First-principles data

crystal  case  method  remark  result
AlN(0001) with every outermost Al atom capped, 75% by NH2 and 25% by NH3  reaction N-H* + Mo(NMe2)4 → N-Mo(NMe2)3* + HNMe2 (Mo(NMe2)4 = tetrakis(dimethylamido)molybdenum), lateral cell area: 1.00 nm²  HSE06-D3(BJ)//r²SCAN+rVV10  not checked against measurements; a structure isn't fully relaxed; its electronic state is in doubt; the polar slab has an unscreened field  reaction energy (from the separated reactants to the adsorbed products) -0.60 eV; desorption energy of the gaseous product 0.37 eV
reaction between adsorbed Al(N(CH3)2)2 and adsorbed TaBr5 yielding Al(N(CH3)2)2Br and TaBr4 adsorbates on aluminum-terminated Al3Ta(110)  -  r²SCAN+rVV10//rev-vdW-DF2  this method puts whole depositions too far uphill  reaction energy (each species adsorbed separately) -1.69 eV
reaction Ni(Cp)* + O* → Ni(cyclo[CCHCHCHCH])* + OH* on Ni(111)  -  RPBE//rev-vdW-DF2  this method puts whole depositions too far uphill  reaction energy (each species adsorbed separately) 1.00 eV
reaction Ti(CH3)2Cp2* → Ti(CH3)2(Cp)* + (Cp)* on Al-terminated Al3Ti(110)  -  r²SCAN+rVV10//rev-vdW-DF2  this method puts whole depositions too far uphill; may include the slab's own magnetism  reaction energy (each species adsorbed separately) -0.47 eV
splitting of CH3N(CH3)CH2CH* into N(CH3)2* and CH2CH* on the CoSi2(111) surface with silicon as the outermost layer  -  RPBE//rev-vdW-DF2  not checked against measurements  reaction energy (each species adsorbed separately) 0.07 eV
Si(100)-(2×1) surface with every surface dimer terminated by one H per atom  etch step (*Si)2(*SiH)SiH + F2(g) → (*Si)(*SiH)SiHF + *SiF (F2 breaking the Si-Si back bond), lateral cell area of 1.18 nm²  RPBE//r²SCAN+rVV10  not checked against measurements  reaction energy (from the separated reactants to the product) -5.99 eV; reaction energy (from the separated reactants to the product, at the best site found) -6.03 eV
amorphous Si3N4 with 4.3 NH2 and 4.3 NH per nm²  reaction Ru(dmbd)(CO)3 → Ru(dmbd)(CO)2* + CO (Ru(dmbd)(CO)3 = tricarbonyl(2,3-dimethylbutadiene)ruthenium), 1.16 nm² cell  r²SCAN+rVV10  not checked against measurements; its edge-sharing tetrahedra may be unusually reactive; one patch of a glass that a learned potential made; the slab has a lower form  reaction energy (from the separated reactants to the adsorbed products) 0.04 eV; reaction energy (from the separated reactants to the separated products) 0.20 eV; desorption energy of the gaseous product 0.16 eV
dissociation of adsorbed CuF into adsorbed Cu and F on Cu(111)  -  optB88-vdW//rev-vdW-DF2  this method puts whole depositions too far uphill  reaction energy (each species adsorbed separately) 0.03 eV
the reaction RuO(C6H6)* → RuO* + C6H6* on Ru(10-11)  -  rev-vdW-DF2  this method puts whole depositions too far uphill  reaction energy (each species adsorbed separately) -0.39 eV
amorphous SiO2 surface bearing 4.1 Si-CH3 groups per square nanometer  etch step (*O)3Si(CH3) + HF(g) + H2O(g) → (*O)3SiF + CH4(g) + H2O(g) (HF replacing CH3, with H2O as the proton's relay), Si site with initial Si-O bond lengths of 1.61, 1.64 and 1.66 Å and Si-C of 1.84 Å, cleavage of the 1.84 Å bond, 1.45 nm² surface cell  HSE06-D3(BJ)//r²SCAN+rVV10 with a ωB97M-V cluster correction  not checked against measurements; may include the release of crowding strain; one patch of a glass that a learned potential made; one site of one small amorphous model  reaction energy (from the separated reactants to the separated products) -1.61 eV; reaction energy (from the separated reactants to the adsorbed products, before desorption) -2.10 eV; desorption energy of both gaseous products 0.49 eV
OH-terminated a-MoO3 (4.1 OH/nm²) as a model for molybdenum native oxide  reaction O-H* + Hf(MeCp)2Me(OMe) → O-Hf(MeCp)2Me* + MeOH (Hf(MeCp)2Me(OMe) = methoxo(methyl)bis(methylcyclopentadienyl)hafnium), lateral cell area: 1.46 nm²  optB88-vdW//r²SCAN+rVV10  not checked against measurements; one patch of a glass that a learned potential made  reaction energy (from the separated reactants to the separated products) -1.21 eV
dimerized Si0.5Ge0.5(100)-(2×1) with all dimer atoms singly capped by chlorine  etch step (*Ge)2SiCl2 + HCl(g) → (*Ge)SiCl3 + *GeH (HCl breaking the Si-Ge back bond; once the site has reacted with 1 HCl), cleavage of the 2.41 Å bond of the Si initially coordinated by Cl at 2.05 and 2.07 Å and Ge at 2.40 and 2.41 Å, cell area 1.22 nm²  HSE06-D3(BJ)//r²SCAN+rVV10  not checked against measurements; includes the strain of a crowded layer; one random arrangement of the alloy; other bonds change too  reaction energy (from the separated reactants to the product) 0.64 eV
a-Al2O3 with a surface OH coverage of 7.2 per nm²  reaction O-[C3H9Si]* + MoOCl4 → O-MoCl4(O[C3H9Si])* at a full inhibitor layer of (dimethylamino)trimethylsilane (bound by SiMe3(NMe2) + H* → SiC3H9* + C2H7N; 2.7 per nm²), lateral cell area: 1.11 nm²  optB88-vdW//r²SCAN+rVV10  not checked against measurements; one patch of a glass that a learned potential made; the slab has a lower form  reaction energy (from the separated reactants to the adsorbed products) -1.10 eV
the reaction Mo(N(CH3)2)2N* + H* → Mo(N(CH3)2)N* + HN(CH3)2* on Mo/N-terminated β-Mo2N(001)  -  RPBE//rev-vdW-DF2  this method puts whole depositions too far uphill  reaction energy (each species adsorbed separately) 0.43 eV
the reaction Mo(CH2CHCHCH2)(CH2CHCHCH)* → Mo(CH2CHCHCH2)* + CH2CHCHCH* on Mo(110)  -  rev-vdW-DF2  this method puts whole depositions too far uphill  reaction energy (each species adsorbed separately) -0.14 eV
bare tungsten(110)  reaction [C6H5N]H* + Ta(NMe2)5 → [C6H5N]Ta(NMe2)4* + HNMe2 (Ta(NMe2)5 = pentakis(dimethylamido)tantalum) at a full inhibitor layer of aniline (bound by aniline → C6H6N* + ½ H2; 2.0 per nm²), lateral cell area: 1.48 nm²  r²SCAN+rVV10  not checked against measurements  reaction energy (from the separated reactants to the adsorbed products) -0.79 eV; reaction energy (from the separated reactants to the separated products) -0.69 eV
the reaction MoOI* → MoO* + I* on Si-terminated tetragonal MoSi2(112)  -  optB88-vdW//rev-vdW-DF2  this method puts whole depositions too far uphill  reaction energy (each species adsorbed separately) 0.28 eV
clean TiN(100)  reaction [CH3O]* + Ru(dmbd)(CO)3 → [CH3O]Ru(dmbd)(CO)2* + CO (Ru(dmbd)(CO)3 = tricarbonyl(2,3-dimethylbutadiene)ruthenium) at a full inhibitor layer of trimethoxy(propyl)silane (bound by Si(nPr)(OMe)3 → SiC5H13O2* + CH3O*; 1.7 per nm²), less one molecule per cell,, lateral cell area: 1.78 nm²  optB88-vdW//r²SCAN+rVV10  not checked against measurements; a spectator ligand has slipped on or left its metal; its electronic state is in doubt  reaction energy (from the separated reactants to the separated products) 0.88 eV
splitting of C2H5* into CH3* and CH2* on the RuAl(100) surface with aluminum as the outermost layer  -  rev-vdW-DF2  not checked against measurements  reaction energy (each species adsorbed separately) 0.43 eV
reaction Ti(CH3CH(CH3)O)2* + H* → Ti(CH3CH(CH3)O)* + CH3CH(CH3)OH* on Al-terminated γ-TiAl(110)  -  RPBE//rev-vdW-DF2  this method puts whole depositions too far uphill; may include the slab's own magnetism  reaction energy (each species adsorbed separately) 1.67 eV
CCCHO(ads) → CCCO(ads) + H(ads) on the Rh(211) surface  -  optB88-vdW//rev-vdW-DF2  not checked against measurements  reaction energy (each species adsorbed separately) -0.38 eV
the reaction SiH3SiH2SiH2* → SiH3SiH2* + SiH2* on Si-terminated C54-TiSi2(111)  -  rev-vdW-DF2  not checked against measurements  reaction energy (each species adsorbed separately) -0.07 eV
the reaction CH2CH* → CH2C* + H* on Al/Ir-terminated IrAl(110)  -  r²SCAN+rVV10//rev-vdW-DF2  not checked against measurements  reaction energy (each species adsorbed separately) 0.02 eV
the reaction TaBr3* → TaBr2* + Br* on Si-terminated TaSi2(10-12)  -  optB88-vdW//rev-vdW-DF2  this method puts whole depositions too far uphill; the surface itself rearranges  reaction energy (each species adsorbed separately) -0.02 eV